O vacancy near the interface between monoclinic ZrO2(001) and amorphous SiO2, ZrO2 on top, 4.9 Å into the amorphous SiO2 from interface 1, at a site bonded to 2 Si by TASK (remark: one site in one model; the same calculation in HSE06 missed its lab check) => thermodynamic transition level ε(+2/0) referenced to the valence band maximum of monoclinic ZrO2 1.09 eV